DFT results

orthorhombic Ge2 Si1 Sn2 (Imm2, orthorhombic) was studied in r2SCAN, where its density of states within about 0.4 eV of the Fermi level equals 0.069 states/eV per atom, its highest zone-centre vibration of the computed cell equals 361.9 cm⁻¹ and its energy of mixing from Sn2Si3 and Sn2Ge3 in the Imm2 structure equals 1.447 meV/atom.
Within LDA, TiSi2-type RuAl2 (+1.5% [010] uniaxial strain) is found to have a volume of 13.5 Å³ per atom.
In2Al4P3As3 (P3m1) (on the lattice of Ga2Al4P3As3) was studied in HSE06, where its calculated smallest direct gap equals 2.507 eV.
Within r2SCAN-L, AgAu2InSb2 (P-4m2) is found to have a density of states within about 0.2 eV of the Fermi level of 0.366 states/eV per atom.
monoclinic Hg1 Mg2 S3 (Cc, monoclinic) was studied in LDA (remark: doubtful), where its hole mass (harmonic mean over directions) equals 0.589 m_e.
Within SCAN0, rhombohedral In1 La1 S2 (R3m, rhombohedral) is found to have a calculated band gap of 2.94 eV.
fluorite-type PtSn2 (Fm-3m, cubic) was studied in OFR2 (remark: doubtful), where its density of states within about 0.4 eV of the Fermi level equals 0.413 states/eV per atom.
rhombohedral Ag1 Ca2 F6 Li1 (R3, rhombohedral) was studied in PET-MAD-S 1.6 (machine-learned potential) (remark: without LO-TO splitting), where its top optical phonon equals 417 cm⁻¹.
Within r2SCAN+SOC, ZnSi (Pnma) is found to have an energy of formation of 0.32 eV per atom.
Within PBEsol, Zr3PdCu2Al3 (P-62m) is found to have a volume of 16.6 Å³ per atom.
Within r2SCAN, tetragonal Mg1 Sb2 Sn1 (I-42d, tetragonal) is found to have a lattice constant a of 6.565 Å, a lattice constant c of 12.92 Å, a density of 4.613 g/cm³ and a mean distance to the nearest neighbour of 2.825 Å.
Within HSE06, tetragonal Al1 B2 N3 (P-4m2, tetragonal) (+1% (001) biaxial strain) is found to have a calculated smallest direct gap of 4.583 eV, an energy relative to the unstrained cell of 2.807 meV/atom and a mean in-plane stress, positive in tension of 6.447 GPa.
Within r2SCAN+D3(BJ), tetragonal bismuth oxytelluride (I4/mmm, tetragonal) (+1% [001] uniaxial strain) is found to have a volume of 20.1 Å³ per atom.
rhombohedral tin telluride (R-3m, rhombohedral) ((0001) in-plane biaxial strain of +1.5%, no out-of-plane cell relaxation) was studied in rVV10, where its energy relative to the unstrained cell equals 3.986 meV/atom and its mean in-plane stress, positive in tension equals 1.179 GPa.
tetragonal Mo5 W3 (P-4m2, tetragonal) was studied in HSE06, where its calculated band gap equals 0.00 eV.
Within vdW-DF-cx, monoclinic Br1 Cl2 H1 Li4 (P2/m, monoclinic) is found to have a calculated smallest direct gap of 4.094 eV.
rhombohedral Al1 Cu1 O6 Sn2 (R3, rhombohedral) (under 4 GPa pressure) was studied in rigid-ion Morse (force field), where its lowest optical phonon at the zone centre (negative if imaginary) equals 92.99 cm⁻¹.
orthorhombic Ca2 Cu1 Ga1 Rh1 (Imm2, orthorhombic) (under 1.5 GPa pressure) was studied in r2SCAN+SOC, where its volume equals 20.1 Å³ per atom.
cubic Ca3 In1 O1 (Pm-3m, cubic) was studied in r2SCAN, where its lattice constant a equals 4.859 Å, its density equals 3.635 g/cm³, its mean distance to the nearest neighbour equals 2.631 Å and its mean distance from In to its 12 nearest neighbours equals 3.436 Å.
trigonal Be3 Cd3 Se1 Te5 (P3m1, trigonal) was studied in PBEsol (remark: without LO-TO splitting), where its top optical phonon equals 485 cm⁻¹.
orthorhombic Cu2 Hg1 S2 Se2 Sn1 (Fmm2, orthorhombic) was studied in r2SCAN, where its lattice constant a equals 8.083 Å, its lattice constant b equals 8.092 Å, its lattice constant c equals 11.23 Å, its density equals 6.045 g/cm³ and its mean distance to the nearest neighbour equals 2.390 Å.
orthorhombic Al3 Cu1 La1 (Fmm2, orthorhombic) was studied in rev-vdW-DF2, where its density of states within about 0.4 eV of the Fermi level equals 0.306 states/eV per atom.
monoclinic tungsten pentafluoride (C2/c, monoclinic) was studied in r2SCAN+rVV10, where its lattice constant a equals 9.355 Å, its lattice constant b equals 4.926 Å, its lattice constant c equals 7.545 Å, its density equals 5.859 g/cm³, its mean distance to the nearest neighbour equals 1.878 Å and its β of the conventional cell equals 114.6 °.
Within HSE06, triclinic As1 B6 P3 Sb2 (P1, triclinic) (remark: doubtful: it includes the strain energy of another functional's geometry) is found to have an energy of mixing from B3As2Sb and B3P2Sb in the Imm2 structure of 3.301 meV/atom.
NaPbCl3 (Pm) was studied in optB86b-vdW, where its volume equals 33.0 Å³ per atom.
Within r2SCAN+D3(BJ)-ATM, cubic Ag3 K1 Se4 Zr1 (P-43m, cubic) (remark: without LO-TO splitting) is found to have a top optical phonon of 286 cm⁻¹.
tetragonal Al1 B1 Ga2 N4 (P-42m, tetragonal) (sheared by +1.5% between the [100] and [001] axes) was studied in SCAN+rVV10, where its energy relative to the unstrained cell equals 1.467 meV/atom and its shear stress equals 3.228 GPa.
trigonal Mo1 S2 Se2 V1 (P3m1, trigonal) (under 2 GPa pressure) was studied in optB86b-vdW, where its net moment equals 0.12 μB per atom.
Within MACE-MPA-0 (machine-learned potential), trigonal Co2 Si1 Zn2 (P-3m1, trigonal) (remark: without LO-TO splitting) is found to have a top optical phonon of 363 cm⁻¹.
Within PBEsol+DMFT, orthorhombic copper metasilicate (Pmma, orthorhombic) (+1% (001) biaxial strain) (remark: not the ground state) is found to have a largest lasting moment of a d shell in the paramagnet of 0.858 μB and a largest instantaneous moment of a d shell of 0.938 μB.
orthorhombic Ba2 Cu1 Pd1 (Amm2, orthorhombic) was studied in r2SCAN (remark: without LO-TO splitting), where its top optical phonon equals 130 cm⁻¹.
Within LDA, SO2 (Aea2) is found to have an energy of formation of -1.27 eV per atom.